Simulation summary

Formula, Case, Functional, Remark, Adsorption energy (negative if bound) [eV]
Al(NMe2)3 adsorbed on amorphous SiO2 with 4.1 OH per nm², "undissociated, 0.69 molecules/nm²", rev-vdW-DF2//r2SCAN+rVV10, "the same calculation in r2SCAN+rVV10 missed its lab check; one small patch, and a learned potential made the glass; counts from the monomer, though the vapour can be largely dimers; the surface is metastable, as it has a lower form; at best metastable, as a reacted form is lower in r2SCAN+rVV10", -1.29
"ZrCl4 adsorbed on bare Si(100), with buckled dimers (p(2×2))", "coverage 0.85 per nm², intact", RPBE-D3//r2SCAN+rVV10, "the same calculation in r2SCAN+rVV10 missed its lab check; partly dissociated, with a bond stretched by over 18%; at best metastable, as a reacted form is lower in r2SCAN+rVV10", -1.29